DFT results

| Crystal | Space group | System | Method | Remark | Result |
|---|---|---|---|---|---|
| Σ3 (112)[1-10] symmetric tilt CSL boundary in CsCl-type NiAl with Ni substituted by Zr | - | substituted for Ni where the boundary is most open, one solute atom per 0.80 nm² of grain boundary | DFT (r2SCAN) | not checked against measurements | E_seg vs. substitutional solute in bulk NiAl (E_seg < 0: segregation favored) -0.97 eV |
| bare W(110) surface | - | C atom (bonded to H, O and C, and to 2 W of the surface) of intact adsorbed MeCHO, θ = 0.88 nm⁻² | RPBE ΔSCF on r2SCAN+rVV10 geometries | not checked against measurements | core-level C 1s binding-energy shift (relative to C bonded to H, O and C in gaseous MeCHO, after adding the adsorbate-free surface's work function) -3.47 eV |
| Lu2Cu2In | P4/mbm | r2SCAN structure | r2SCAN with spin–orbit coupling + Boltzmann transport with a constant mean free path | the same calculation in r2SCAN missed its lab check; so anisotropic that a polycrystal's value can lie far from the mean | ordinary Hall effect (OHE) coefficient in a weak a-axis magnetic field at 295 K (negative for electrons) 1.96 ×10⁻¹⁰ m³/C; ordinary Hall coefficient R_0 in the low-field limit (T = 295 K, H ∥ c, negative for electrons) 1.19 ×10⁻¹⁰ m³/C; direction-averaged ordinary low-field Hall coefficient R_H at 295 K (negative for electrons) 1.70 ×10⁻¹⁰ m³/C |
| copper adatom on a free-standing trigonal-prismatic (2H) MoS2 monolayer | - | - | r2SCAN+rVV10 | such values missed their lab check | (+1/0) level relative to the valence band maximum 1.21 eV; (+1/0) level's depth below the conduction band minimum 0.55 eV; vacuum-aligned ε(+1/0) -4.95 eV |
| the gas-phase dissociative electron attachment e⁻ + HfHCl → HfCl + H⁻ | - | - | B2GP-PLYP-D3(BJ)//ωB97X-D3(BJ) | not checked against measurements; spin-contaminated | thermodynamic threshold energy at 0 K 2.27 eV |
| single F-for-O substitution in an amorphous oxide with cation composition In:Ga:Zn = 1:3:6 | - | total charge +1, fluoride configuration, first shell of F: 3 Zn at 2.01, 2.05 and 2.10 Å | DFT (r2SCAN) | a learned potential made the glass | highest defect-mode frequency in the harmonic, fixed-host approximation 349 cm⁻¹; net atomic charge of that F from Bader analysis -0.79 e |
| a free-standing (011) film of 3 cation layers cut from monoclinic (P21/c) ZrO2 | - | bare | one-shot HSE06 on r2SCAN+rVV10 orbitals and geometries | not checked against measurements; the k-mesh can miss a band edge | ionization energy (IE) on the side with the higher vacuum energy 7.87 eV; depth of the valence band maximum below the lower of the two surface vacuum levels 7.22 eV; electron affinity E_ea of the termination with the higher vacuum energy 2.87 eV; electron affinity (E_vac − E_C), lower-E_vac surface 2.23 eV; theoretical band gap E_g (counting any surface states) 5.00 eV |
| 2L BN (parallel, Ab/Bc) | - | under 2 GPa of vertical compressive stress, atomic planes lettered upward, capitals mark anions | r2SCAN+rVV10 | not checked against measurements | perpendicular distance between facing atomic planes of neighbouring layers 3.146 angstrom; electrostatic potential step Δφ across the slab (vacuum above minus below) 166.7 mV; rigid-layer shear mode frequency 45.0 cm⁻¹; layer-breathing mode (LBM) frequency for rigid layers 114.3 cm⁻¹; atom-averaged electrostatic potential of the upper layer minus that of the lower layer 162.5 mV; transferred electron density Δn (bottom layer → top layer) -4.57 ×10¹² cm⁻² |